Crystal; Symmetry; System; Functional; Calculated band gap [eV]; experiment
copper indium disulfide(100) surface; Pnma, no. 62; 6.4 Å slab; HSE03+SOC; 2.06; bulk CuInS2 (tetragonal, I-42d): band gap 1.5 eV (direct)
TiIr4Al5; P4/mmm; (110) surface, 8.3 Å film; mBEEF; 0.00; -
Co2Pt3Ni(0001) surface; P-3m1, no. 164; 19.3 Å slab; r2SCAN meta-GGA; 0.00; -
Zn2Cd2SSe2Te; Amm2, no. 38; -; HSE12; 1.71; -
tellurium disulfide; C2, no. 5; freestanding sheet, number of layers: 1; HSE06+D3; 2.67; -
Y4Sc3(101) surface; I4/mmm, no. 139; 3.4 Å slab; optPBE-vdW; 0.00; -
Sc2TeS(11-20) surface; P63/mmc, no. 194; 7.6 Å slab; DFT (PBEsol); 0.00; -
GaAlNAs; P2221, no. 17; -; HSE06 hybrid DFT; 0.00; -